With r2SCAN, we obtain for one H substituting for O in amorphous In-Mg-Zn oxide (In:Mg:Zn = 3:1:2) (charge +1, with H bonded to In at 1.71 Å, and 2.41 Å from the nearest O) (remark: a learned potential made the glass; this method's wavenumbers just missed their lab check) a highest H vibrational frequency in the harmonic approximation of 1810 cm^-1 and a Bader charge of H of -0.35 e.